compound & case & method & remark & result \\
\hline
non-crystalline Si$_3$N$_4$ with 4.3 surface NH$_2$ and 4.3 surface NH per square nanometer & reaction [C5HF6O2]* + Ru(EtCp)2 → EtCp* + [C5HF6O2]Ru(EtCp) (Ru(EtCp)2 = bis(ethylcyclopentadienyl)ruthenium) at a full inhibitor layer of hexafluoroacetylacetone (enol) (bound by Hhfac + NH2* → C5HO2F6* + NH3; 1.7 per nm²), less one molecule per cell,, in-plane cell area 1.16 nm², pressure of the gas 10 Pa & transition-state theory on optB88-vdW//r²SCAN+rVV10 & not checked against measurements; from a constrained structure, not a true saddle; its edge-sharing tetrahedra may be unusually reactive; one patch of a glass that a learned potential made; the final products' energy is unknown; the slab has a lower form; with estimated vibrations & log10 of the net turnover frequency in s⁻¹ at 150 °C, neglecting competing reactions -54.2; log10 of the net turnover frequency in s⁻¹ at 250 °C, neglecting competing reactions -42.3; log10 of the net turnover frequency in s⁻¹ at 350 °C, neglecting competing reactions -35.7 \\
amorphous SiO$_2$ with 4.1 OH per 100 Å² of surface & reaction O-H* + AlMe2(OiPr) → O-AlMe2* + iPrOH (AlMe2(OiPr) = isopropoxodimethylaluminium) at a full inhibitor layer of acetic acid (bound by AcOH + OH* → C2H3O2* + H2O; 3.4 per nm²), less one molecule per cell,, in-plane cell area 1.45 nm², pressure of the gas 10 Pa & transition-state theory on r²SCAN+rVV10 & not checked against measurements; one patch of a glass that a learned potential made; the slab has a lower form; with estimated vibrations & log10 of the net turnover frequency in s⁻¹ at 150 °C, neglecting competing reactions 4.4; log10 of the net turnover frequency in s⁻¹ at 250 °C, neglecting competing reactions 4.3; log10 of the net turnover frequency in s⁻¹ at 350 °C, neglecting competing reactions 4.2 \\
amorphous Al$_2$O$_3$ with 7.2 OH per square nanometre, following O-H* + MoOCl$_4$ → O-MoOCl$_3$* + HCl & reaction MoOCl3* + H2 → MoHOCl2* + HCl, in-plane cell area 1.11 nm², pressure of the gas 10 Pa & transition-state theory on r²SCAN+rVV10 & not checked against measurements; one patch of a glass that a learned potential made; the slab has a lower form & log10 of the net turnover frequency in s⁻¹ at 150 °C, neglecting competing reactions -9.2; log10 of the net turnover frequency in s⁻¹ at 250 °C, neglecting competing reactions -7.0; log10 of the net turnover frequency in s⁻¹ at 350 °C, neglecting competing reactions -5.5; log10 of the net turnover frequency in s⁻¹ at 450 °C, neglecting competing reactions -4.4 \\
clean (110) facet of Mo & reaction [CH2O]* + Mo(cht)(CO)3 → [CH2O]Mo(cht)(CO)2* + CO (Mo(cht)(CO)3 = tricarbonyl(cycloheptatriene)molybdenum) at a full inhibitor layer of trimethoxy(propyl)silane (bound by Si(nPr)(OMe)3 → SiC5H13O2* + CH2O* + ½ H2; 2.0 per nm²), in-plane cell area 1.54 nm², pressure of the gas 10 Pa & transition-state theory on rev-vdW-DF2//r²SCAN+rVV10 & not checked against measurements; a spectator ligand has slipped on or left its metal; no saddle was found; the products lie above the transition state; with estimated vibrations & log10 of the net turnover frequency in s⁻¹ at 150 °C, neglecting competing reactions -31.1; log10 of the net turnover frequency in s⁻¹ at 250 °C, neglecting competing reactions -25.1; log10 of the net turnover frequency in s⁻¹ at 350 °C, neglecting competing reactions -20.9 \\
amorphous TiO$_2$ with 4.1 OH per 100 Å² of surface & reaction C4H10O3P* + H2O → BuPO3H2 + OH* at a full inhibitor layer of butylphosphonic acid (bound by BuPO3H2 + OH* → PC4H10O3* + H2O; 3.4 per nm²), in-plane cell area 1.46 nm², pressure of the gas 10 Pa & transition-state theory on optB88-vdW//r²SCAN+rVV10 & r2SCAN+rVV10 missed its lab check on layers' densities and losses; an unconfirmed saddle; one patch of a glass that a learned potential made; the loss may only thin the layer; the products lie above the transition state; the saddle covers only an earlier part of the step; the saddle covers only part of the step; the top comes before the co-reactant splits; with estimated vibrations & log10 of the net turnover frequency in s⁻¹ at 150 °C, neglecting competing reactions -12.8; log10 of the net turnover frequency in s⁻¹ at 250 °C, neglecting competing reactions -9.9; log10 of the net turnover frequency in s⁻¹ at 350 °C, neglecting competing reactions -8.0; log10 of the net turnover frequency in s⁻¹ at 450 °C, neglecting competing reactions -6.6 \\
clean (0001) facet of Ru & reaction Hf(MeCp)2Me(OMe) → C14H19HfO* + H* (by C-H scission; Hf(MeCp)2Me(OMe) = methoxo(methyl)bis(methylcyclopentadienyl)hafnium) at a full inhibitor layer of butanal (bound by butanal → C4H7O* + ½ H2; 3.8 per nm²), in-plane cell area 1.57 nm², pressure of the gas 10 Pa & transition-state theory on rev-vdW-DF2//r²SCAN+rVV10 & not checked against measurements; a product has no bond to the surface, and might desorb; assumes that the H is carried off; the inhibitors move aside, over an unknown barrier; with estimated vibrations & log10 of the net turnover frequency in s⁻¹ at 150 °C, neglecting competing reactions -14.9; log10 of the net turnover frequency in s⁻¹ at 250 °C, neglecting competing reactions -12.9; log10 of the net turnover frequency in s⁻¹ at 350 °C, neglecting competing reactions -11.5 \\
clean (110) facet of W & reaction [C7H5O]* + Hf(NMe2)4 → NMe2* + [C7H5O]Hf(NMe2)3* (Hf(NMe2)4 = tetrakis(dimethylamido)hafnium) at a full inhibitor layer of benzaldehyde (bound by benzaldehyde → C7H5O* + ½ H2; 2.0 per nm²), in-plane cell area 1.48 nm², pressure of the gas 10 Pa & transition-state theory on optB88-vdW//r²SCAN+rVV10 & not checked against measurements; an unconfirmed saddle; the product can fall back, so it assumes a further step that takes 1 s; with estimated vibrations & log10 of the net turnover frequency in s⁻¹ at 150 °C, neglecting competing reactions -5.6; log10 of the net turnover frequency in s⁻¹ at 250 °C, neglecting competing reactions -7.4; log10 of the net turnover frequency in s⁻¹ at 350 °C, neglecting competing reactions -9.3 \\
bare (100) face of TiN & reaction [C2H6N]* + Ru(EtCp)2 → EtCp* + [C2H6N]Ru(EtCp) (Ru(EtCp)2 = bis(ethylcyclopentadienyl)ruthenium) at a full inhibitor layer of bis(dimethylamino)dimethylsilane (bound by SiMe2(NMe2)2 → SiC4H12N* + C2H6N*; 1.1 per nm²), in-plane cell area 1.78 nm², pressure of the gas 10 Pa & transition-state theory on optB88-vdW//r²SCAN+rVV10 & not checked against measurements; from a constrained structure, not a true saddle; the final products' energy is unknown; with estimated vibrations & log10 of the net turnover frequency in s⁻¹ at 150 °C, neglecting competing reactions -38.4; log10 of the net turnover frequency in s⁻¹ at 250 °C, neglecting competing reactions -31.3; log10 of the net turnover frequency in s⁻¹ at 350 °C, neglecting competing reactions -26.4 \\
Si(100)-(2×1):H with one H per dimer atom & reaction Mo(PhEt)2 → Mo(PhEt)* + PhEt (with further changes of bonds; Mo(PhEt)2 = bis(ethylbenzene)molybdenum), in-plane cell area 1.18 nm², pressure of the gas 10 Pa & transition-state theory on r²SCAN+rVV10 & this method missed its lab check on sticking probabilities; a lower path may exist; a structure isn't fully relaxed; an electron probably moves on adsorption; crowded by its periodic images; from a constrained structure, not a true saddle; other bonds change too; with estimated vibrations & log10 of the net turnover frequency in s⁻¹ at 150 °C, neglecting competing reactions -18.8; log10 of the net turnover frequency in s⁻¹ at 250 °C, neglecting competing reactions -15.5; log10 of the net turnover frequency in s⁻¹ at 350 °C, neglecting competing reactions -13.2; log10 of the net turnover frequency in s⁻¹ at 450 °C, neglecting competing reactions -11.6 \\
bare Cu(111) & reaction Ru(EtCp)2 → C14H17Ru* + H* (by C-H scission; Ru(EtCp)2 = bis(ethylcyclopentadienyl)ruthenium) at a full inhibitor layer of diethyl sulfide (bound by Et2S → C4H9S* + ½ H2; 2.7 per nm²), 1.48 nm² cell, gas at 10 Pa & transition-state theory on rev-vdW-DF2//r²SCAN+rVV10 & not checked against measurements; an unconfirmed saddle; assumes that the H is carried off; the inhibitors move aside, over an unknown barrier; with estimated vibrations & log10 of the net turnover frequency in s⁻¹ at 150 °C, neglecting competing reactions -13.6; log10 of the net turnover frequency in s⁻¹ at 250 °C, neglecting competing reactions -11.1; log10 of the net turnover frequency in s⁻¹ at 350 °C, neglecting competing reactions -9.4 \\
clean (0001) facet of Co & reaction Ru(EtCp)2 → C14H17Ru* + H* (by C-H scission; Ru(EtCp)2 = bis(ethylcyclopentadienyl)ruthenium) at a full inhibitor layer of (dimethylamino)trimethylsilane (bound by SiMe3(NMe2) → SiC5H14N* + ½ H2; 2.0 per nm²), in-plane cell area 1.47 nm², pressure of the gas 10 Pa & transition-state theory on r²SCAN+rVV10 & not checked against measurements; assumes that the H is carried off; the inhibitors move aside, over an unknown barrier; with estimated vibrations & log10 of the net turnover frequency in s⁻¹ at 150 °C, neglecting competing reactions -4.3; log10 of the net turnover frequency in s⁻¹ at 250 °C, neglecting competing reactions -3.7; log10 of the net turnover frequency in s⁻¹ at 350 °C, neglecting competing reactions -3.3 \\
amorphous HfO$_2$ with 6.7 OH per 100 Å² of surface & reaction O-H* + Hf(NMe2)4 → O-Hf(NMe2)3* + HNMe2 (Hf(NMe2)4 = tetrakis(dimethylamido)hafnium) at a full inhibitor layer of 1,2,4-triazole (bound by triazole + OH* → C2H2N3* + H2O; 4.2 per nm²), in-plane cell area 1.19 nm², pressure of the gas 10 Pa & transition-state theory on ωB97M-V//r²SCAN+rVV10 & not checked against measurements; a surface atom is drawn up, over an unknown barrier; one patch of a glass that a learned potential made; with estimated vibrations & log10 of the net turnover frequency in s⁻¹ at 150 °C, neglecting competing reactions -5.6; log10 of the net turnover frequency in s⁻¹ at 250 °C, neglecting competing reactions -5.5; log10 of the net turnover frequency in s⁻¹ at 350 °C, neglecting competing reactions -5.5 \\